Within vdW-DF3-opt2, the (110) surface of Ru2NiCu (space group P4/mmm) (7.2 Å film) is found to have a computed bandgap energy of 0.00 eV. Vanadium substituting for Au in delta-SnAu (space group P6<sub>3</sub>/mmc, #194) (1 in 16) was studied in optB88-vdW (remark: doubtful), where its density of states within about 0.4 eV of the Fermi energy equals 0.412 states/eV per atom and its net spin magnetic moment per cell equals 3.159 Bohr magnetons. Within DFT-HSE06, Sb substituting for Mn in MnPbNa<sub>2</sub>Cl<sub>6</sub> (space group R3, #146) (1 in 4) is found to have a net spin magnetic moment per cell of 16 Bohr magnetons and a max. atomic spin moment m<sub>s</sub> of 4.636 Bohr magnetons. Within DFT-r2SCAN, a neutral vacant Ta site in InRu<sub>3</sub>Ta<sub>2</sub> (space group P4/mmm, #123) (24-atom cell, from the pure elements) is found to have a defect formation energy of 1.69 eV. Within MACE-MPA-0 (machine-learned potential), Co2Ag5Al (space group P4mm) is found to have a Debye temperature (elastic) of 280.3 K. P substituting for As (site 5 of 6) in Ga2AlB3As6 (space group P1) (1 in 24) was studied in DFT-HSE06 (remark: doubtful: it includes the strain energy of another functional's geometry), where its substitutional energy equals -0.30 eV. The (101) face of SnNa<sub>4</sub>Se<sub>4</sub> (space group P-42<sub>1</sub>c, #114) (10.8 Å film) was studied in vdW-DF3-opt1, where its ionization potential equals 4.87 eV. Within HISS, the (100) face of Cu<sub>7</sub>Pd<sub>3</sub> (space group C2/m, #12) (6.4 Å film) is found to have a computed bandgap energy of 0.00 eV. Within optB86b-vdW, Al<sub>3</sub>Cu (space group I4/mmm, #139) is found to have a density of states within about 0.4 eV of the Fermi energy of 0.367 states/eV per atom. ZrGe<sub>2</sub>O<sub>6</sub> (space group P-31m, #162) was studied in SevenNet-0 (machine-learned potential), where its elastic stiffness coefficient c<sub>44</sub> equals 118.0 GPa, its Hill-averaged Poisson ratio equals 0.286, its isotropic aggregate V<sub>P</sub> equals 7.682 km/s, its transverse sound velocity v<sub>t</sub> of the polycrystalline aggregate equals 4.204 km/s and its Debye temperature (elastic) equals 631.0 K. Within PBEsol+SOC, the (101) face of U<sub>2</sub>N<sub>2</sub>Te (space group I4/mmm, #139) (11.0 Å film) is found to have a computed bandgap energy of 0.00 eV. The (001) face of Ni<sub>2</sub>RhNb (space group Pmmn, #59) (13.8 Å film) was studied in DFT-r2SCAN, where its workfunction equals 4.59 eV. CrTaN (space group P31m, #157) was studied in SevenNet-0 (machine-learned potential) (remark: without LO-TO splitting), where its highest Γ-point phonon frequency equals 616 1/cm. Fe substituting for Mg in α-magnesium nitride (1 in 24) was studied in DFT-r2SCAN, where its net spin magnetic moment per cell equals 4 Bohr magnetons and its max. atomic spin moment m<sub>s</sub> equals 3.169 Bohr magnetons. Mg<sub>6</sub>Ba<sub>6</sub>AsP<sub>5</sub>H<sub>6</sub> (space group P31m, #157) was studied in mBEEF, where its cell volume per atom equals 21.8 Å³ per atom. Within DFT-PBEsol, a neutral Mn-on-Bi antisite in CaMn2Bi2 (space group P-3m1) (30-atom cell) (remark: doubtful: the moment doesn't fit the electron count, so bands are partly filled on this k-mesh) is found to have a net spin magnetic moment per cell of 2.375 Bohr magnetons and a max. atomic spin moment m<sub>s</sub> of 3.972 Bohr magnetons. A neutral vacant Bi site (next to 6 S) in Bi<sub>3</sub>TeS<sub>2</sub> (space group P-3m1, #164) (48-atom cell, from the pure elements) was studied in rVV10 (remark: doubtful), where its defect formation energy equals 2.75 eV. The (101) surface of AgCu2Al2 (space group P4/mbm) (10.3 Å film) was studied in DFT-r2SCAN, where its mean nearest-neighbour (NN) spacing equals 2.517 Å, its vertical distance between the film's topmost and bottommost nuclei equals 9.725 Å and its shortest interatomic distance d<sub>min</sub> equals 2.391 Å. Sc<sub>3</sub>Y<sub>5</sub>As<sub>7</sub>P (space group R3m, #160) was studied in DFT (LDA) (remark: doubtful: it includes the strain energy of another functional's geometry), where its E<sub>form</sub> equals -1.57 eV per atom. A neutral vacant Ta site in Mo<sub>4</sub>TaSi<sub>3</sub> (space group C2/c, #15) (32-atom cell, from the pure elements) was studied in DFT-HSE06 (remark: doubtful: it includes the strain energy of another functional's geometry), where its defect formation energy equals 1.64 eV. Within DFT (LDA), RuSc<sub>4</sub>Mg<sub>3</sub> (space group P4/mmm, #123) is found to have a density of states within about 0.4 eV of the Fermi energy of 0.915 states/eV per atom. Al<sub>4</sub>InCd<sub>3</sub>Sc<sub>4</sub>Ag<sub>4</sub> (space group Immm, #71) was studied in PET-MAD-S 1.6 (machine-learned potential), where its bulk elastic modulus equals 74 GPa. Within DFT-r2SCAN, Ga substituting for Zn (site 6 of 6) in Zn<sub>3</sub>CdS<sub>2</sub>Te<sub>2</sub> (space group Cm, #8) (1 in 12) (remark: doubtful: the moment doesn't fit the electron count, so bands are partly filled on this k-mesh) is found to have a net spin magnetic moment per cell of 0.556 Bohr magnetons and a max. atomic spin moment m<sub>s</sub> of 0.157 Bohr magnetons. Ge substituting for Bi (site 2 of 2) in BaBiO3 (space group R3) (1 in 8) was studied in r2SCAN+rVV10, where its net spin magnetic moment per cell equals 1 Bohr magnetons and its max. atomic spin moment m<sub>s</sub> equals 0.135 Bohr magnetons. ScMnFe2C (space group P4/mmm) was studied in SCAN+rVV10, where its density of states within about 0.4 eV of the Fermi energy equals 0.751 states/eV per atom, its spin polarization around the Fermi energy equals -52.83 % and its max. atomic spin moment m<sub>s</sub> equals 1.972 Bohr magnetons. The (10-11) face of Ni<sub>9</sub>W<sub>4</sub> (space group R-3m, #166) (3.9 Å film) was studied in DFT-HSE06, where its density of states within about 0.2 eV of the Fermi energy equals 0.653 states/eV per atom. A neutral vacant Si site in a sheet of SiBiTe<sub>3</sub> (30-atom cell) was studied in DFT-r2SCAN, where its workfunction equals 5.45 eV. Cd substituting for Cu in CuAgSc<sub>4</sub> (space group P4/mmm, #123) (1 in 4) was studied in MACE-MPA-0 (machine-learned potential), where its substitutional energy equals 0.14 eV. Within DFT-PBEsol, the (100) surface of NpRh2Ge2 (space group I4/mmm) (4.0 Å film) is found to have a surface energy γ of 1.63 J m-2. Sb<sub>4</sub>TeSe<sub>3</sub>Br<sub>4</sub> (space group P3m1, #156) was studied in DFT (LDA), where its electron band mass equals 0.54 m0. Within DFT-r2SCAN, a neutral Ge interstitial in Pt<sub>4</sub>La<sub>3</sub>Ge<sub>4</sub> (space group Immm, #71) (33-atom cell, from the pure elements) is found to have a defect formation energy of 1.90 eV. The (110) face of HgCd<sub>3</sub>S<sub>4</sub> (space group Pmn2<sub>1</sub>, #31) (10.8 Å film) was studied in DFT-HSE06, where its ionization potential equals 6.49 eV.